First-principles data

Sc3SnO (Pm-3m) was studied in PET-OMAD-S (machine-learned potential) (remark: without LO-TO splitting), where its top optical phonon equals 483 cm⁻¹.

VTi2SiC4 (P3m1) was studied in r²SCAN (remark: without LO-TO splitting), where its top optical phonon equals 786 cm⁻¹.

Within r²SCAN, KAgF2 (P6_3/mmc) (remark: without LO-TO splitting) is found to have a top optical phonon of 350 cm⁻¹.

BaZn2GeAs (I4mm) was studied in GGA-PBEsol (remark: without LO-TO splitting), where its top optical phonon equals 194 cm⁻¹.